Au1 Cl3 K1 Rb3 [Amm2] by r2SCAN+rVV10 -> theoretical density 4.21 g/cm³, E_compound − E_competing phases 31 meV atom⁻¹, cohesive energy 3.14 eV/atom
W2B2Se5S [P3m1] by rev-vdW-DF2 -> theoretical density 7.41 g/cm³, E_compound − E_competing phases 29 meV atom⁻¹
ThGeS [P4/nmm] by DFT (r2SCAN) -> theoretical density 8.24 g/cm³, E_compound − E_competing phases 14 meV atom⁻¹, cohesive energy 5.83 eV/atom, DOS at E_F 0.25 per eV per atom [measured: density 8.46 g/cm³ (tetragonal, powder, X-ray density)]
Na1 P1 Sn1 [R3m] by r2SCAN+rVV10 -> theoretical density 3.73 g/cm³, cohesive energy 3.08 eV/atom
CdI2-type titanium(IV) telluride by DFT (r2SCAN) -> theoretical density 5.82 g/cm³, E_compound − E_competing phases -36 meV atom⁻¹, cohesive energy 3.90 eV/atom, DOS at E_F 0.39 per eV per atom [measured: density 6.34 g/cm³ (hexagonal), cohesive energy 3.84 eV per atom (heats of formation)]
Au1 Pd1 Te4 [P2/m] by r2SCAN+rVV10 -> theoretical density 8.70 g/cm³, E_compound − E_competing phases 3 meV atom⁻¹, cohesive energy 3.25 eV/atom, DOS at E_F 0.49 per eV per atom
Ca1 P1 Pd1 [P-6m2] by DFT-PBEsol -> theoretical density 5.08 g/cm³, DOS at E_F 0.44 per eV per atom
Li4 Si3 Zn5 [Pmm2] by r2SCAN+rVV10 -> theoretical density 4.24 g/cm³, cohesive energy 2.57 eV/atom, DOS at E_F 0.207 per eV per atom
As1 Ir1 Sr1 [P2_13] by r2SCAN+rVV10 -> theoretical density 8.52 g/cm³, E_compound − E_competing phases -3 meV atom⁻¹, cohesive energy 5.08 eV/atom, DOS at E_F 0.21 per eV per atom
sodium trifluoromanganate [R3c] by r2SCAN+U -> theoretical density 3.44 g/cm³, E_compound − E_competing phases -4 meV atom⁻¹ [measured: NaMnF3 (Pnma): density 3.48 g/cm³]
Ag2 As1 K1 [Pmmn] by DFT (r2SCAN) -> theoretical density 5.35 g/cm³, E_compound − E_competing phases 139 meV atom⁻¹, DOS at E_F 0.04 per eV per atom
Mo2 O11 Ta2 [R-3m] by r2SCAN+rVV10 -> theoretical density 5.30 g/cm³, E_compound − E_competing phases 14 meV atom⁻¹, cohesive energy 6.56 eV/atom